First-principles data

barium bismuth oxide (Ba<sub>5</sub>Bi<sub>2</sub>O<sub>10</sub>) (Cc), substitutional N impurity at the O site (N<sub>O</sub>), 4a site (0.32, 0.07, 0.13), in equilibrium with the host's decomposition products by r²SCAN with HSE06 band edges -> formation energy with Fermi level at valence band top (charge +1) 3.12 eV, formation energy with Fermi level at valence band top (charge 0) 4.43 eV, formation energy with Fermi level at valence band top (charge -1) 6.00 eV
Ba<sub>2</sub>InO<sub>3</sub>F (P4/nmm), (102) face, top layer O, then In (out of InO), a half layer of Ba, O, O (out of InO) and F, from the bulk band edges by DFT-HSE06 -> ionization energy 4.18 eV
Cr2.25Nb0.75B4 (Immm), random alloy by DFT-r2SCAN -> mean sizes of spin moments in atomic spheres (Cr) 1.46 μB
Fe3Ge (Pm-3m), dilute As solute by DFT-r2SCAN (remark: it replaces Ge) -> heat of solution at saturation 0.09 eV, change of volume 1.9 Å³ per solute atom
alpha-tellurium dioxide (P4<sub>1</sub>2<sub>1</sub>2), O vacancy defect (v<sub>O</sub>) by DFT-HSE06 (remark: further charges may be stable) -> transition level above valence band (+2/0) 1.91 eV, transition level below conduction band (+2/0) 2.25 eV
Ag2ErSe4Tb (No. 35), Tb-on-Ag antisite defect, defect formation energy minimized over growth conditions by r²SCAN with HSE06 band edges (remark: further charges may be stable) -> formation energy with Fermi level in mid gap 2.10 eV
AuScSnSeS2 (Cmcm), (010) surface, ending in Sn over Au, from the bulk band edges by DFT-r2SCAN -> ionization energy 4.58 eV
BaNi<sub>2</sub>(PO<sub>4</sub>)<sub>2</sub> (R-3), (0001) face, top layer a half layer of Ba, then O, from the bulk band edges by r²SCAN+U -> electron affinity 0.70 eV
Ga<sub>2</sub>TeSe<sub>4</sub> (I4/m), (100) face, top layer 2 Se, then Ga<sub>2</sub>Te, from the bulk band edges by r²SCAN+rVV10 -> electron affinity 4.41 eV
Nb<sub>2</sub>RuPtSn<sub>2</sub> intermetallic (I-42d), (001) face, top layer a half layer of RuPt, then Nb<sub>2</sub>Sn<sub>2</sub> by DFT-r2SCAN -> work function 4.04 eV
K2MgH4 (I4/mmm), interstitial K, in equilibrium with the phases into which the crystal would decompose by r²SCAN with HSE06 band edges -> formation energy with Fermi level at valence band top (charge +1) -0.69 eV, formation energy with Fermi level at valence band top (charge 0) 3.46 eV
SrCuSbOSe<sub>2</sub> (P2<sub>1</sub>/m), substitutional F impurity at the O site (F<sub>O</sub>) by DFT-HSE06 -> transition level above valence band (+1/0) 1.14 eV, transition level below conduction band (+1/0) 0.72 eV, transition level above valence band (0/-1) 1.40 eV, transition level below conduction band (0/-1) 0.46 eV
manganese rhodium germanide (MnRhGe) (Ima2), (110) face, top layer a half layer of Rh, then Mn by DFT-r2SCAN -> surface energy 1.56 J/m2
copper germanide (Cu<sub>7</sub>Ge) (Fm-3m), (110) face, top layer 4 Cu, then Cu<sub>3</sub>Ge by DFT-r2SCAN -> work function 4.31 eV
bismuth tin telluride (Bi<sub>2</sub>SnTe<sub>4</sub>) (R-3m), (10-17) face, top layer Te, then Bi<sub>2</sub>SnTe<sub>2</sub> by r²SCAN+rVV10 -> tensile surface stress averaged over directions -0.1 N/m
sillimanite (Al2SiO5) (Pnma), (210) surface, ending in half a plane of AlO over half a plane of O, half a plane of O, half a plane of SiO2, half a plane of Al, half a plane of SiO2, half a plane of O, half a plane of O, AlO, Al, half a plane of AlO and O, from the bulk band edges by DFT-HSE06 -> electron affinity 1.78 eV
cubic antiperovskite Ca<sub>3</sub>PN, N vacancy defect (v<sub>N</sub>) by r²SCAN with HSE06 band edges (remark: further charges may be stable; The perfect crystal gains by a distortion that a defect or a carrier set off in another calculation, so it is probably unstable at 0 K, and these numbers are for the undistorted form) -> unpaired electrons (charge +2) 1, unpaired electrons (charge +1) 0.00
silver zinc tin sulfide (I-42m), S vacancy defect (v<sub>S</sub>), Δμ at the growth limit of lowest defect ΔH<sub>f</sub> by r²SCAN with HSE06 band edges (remark: further charges may be stable) -> formation energy with Fermi level in mid gap 1.29 eV
Mg2CdSe3 (Cc), (010) surface, ending in MgCdSe2 over Mg2Se2, from the bulk band edges by DFT-HSE06 -> electron affinity 3.90 eV
ruthenium iridium oxide (Ru<sub>7</sub>IrO<sub>16</sub>) (Immm), (011) face, top layer a half layer of RuO<sub>2</sub>, then O, Ru, O, RuO<sub>2</sub>, O, Ru, O and IrO<sub>2</sub> by DFT-r2SCAN -> surface energy 1.96 J/m2
Sc2TeSe2 (Immm), Te vacancy by DD-RSH-CAM (remark: further charges may be stable) -> transition level above valence band (+2/+1) 1.44 eV, transition level below conduction band (+2/+1) 0.07 eV, transition level above valence band (+1/0) 1.50 eV, transition level below conduction band (+1/0) 0.02 eV
Ni<sub>2</sub>TiSn intermetallic (Fm-3m), (111) face, top layer a half layer of Sn, then Ni by DFT-r2SCAN -> outer atoms move out from slab middle (Sn) -0.10 Å
ScPd<sub>2</sub>Sn<sub>0.5</sub>Al<sub>0.5</sub> (Fm-3m), randomly substituted solid solution by DFT-r2SCAN -> mean nearest neighbour distances (Pd–Sn) 2.86 Å, mean nearest neighbour distances (Pd–Al) 2.73 Å
bismuth iridium oxide (Bi<sub>5</sub>Ir<sub>2</sub>O<sub>12</sub>) (C2/m), (10-1) face, top layer 2 O, then Bi by DFT-r2SCAN -> tensile surface stress averaged over directions 0.4 N/m
lutetium tin carbide (Lu<sub>3</sub>SnC) (Pm-3m), (100) face, top layer LuSn, then Lu<sub>2</sub>C by DFT-r2SCAN -> work function 3.15 eV
wurtz-kesterite Ag<sub>2</sub>CdSnS<sub>4</sub>, substitutional Sb impurity at the Sn site (Sb<sub>Sn</sub>) by r²SCAN+rVV10 with HSE06 band edges (remark: further charges may be stable) -> zero phonon line (hole capture at charge -1) 1.00 eV, relaxation energy (hole capture at charge -1) 0.49 eV, mean phonon energy (hole capture at charge -1) 9 meV, lower bound on the Huang Rhys factor (hole capture at charge -1) 52.1, classical barrier to nonradiative capture (hole capture at charge -1) 0.13 eV, emission peak if radiative (hole capture at charge -1) 0.51 eV
B2 RhGa, (110) face, top layer RhGa, then RhGa by DFT-r2SCAN -> outer atoms move out from slab middle (Rh) -0.12 Å, outer atoms move out from slab middle (Ga) 0.16 Å
TiCuSn intermetallic (P6<sub>3</sub>mc), (10-10) face, top layer CuSn, then 2 Ti by DFT-r2SCAN -> tensile surface stress averaged over directions 3.0 N/m
BaMoO3(SeO3) (P21/c), N on O's site, site 4e at 0.06 0.02 0.23 by r²SCAN with HSE06 band edges (remark: further charges may be stable) -> unpaired electrons (charge +3) 0.00, unpaired electrons (charge +1) 0.00, unpaired electrons (charge 0) 1, unpaired electrons (charge -1) 0.00
InGaZnO4 (P2/m), Ga on Zn's site next to a vacancy of Zn, an ordered alloy by DFT-HSE06 (remark: the host may rearrange around Ga_Zn–v_Zn(+2); a lower state of Ga_Zn–v_Zn(+2) may be missing) -> transition level above valence band (+2/-1) 0.94 eV, transition level below conduction band (+2/-1) 2.04 eV
barium cobalt fluoride (BaCoF<sub>4</sub>) (Cc), (110) face, top layer F, then Ba and F, from the bulk band edges by DFT-HSE06 -> electron affinity 0.39 eV
β-hafnium molybdate (C2/c), neutral Mo vacancy defect (v<sub>Mo</sub>), Mo-rich growth conditions by DFT-r2SCAN -> unrelaxed formation energy 17.34 eV, change of net moment 2 μB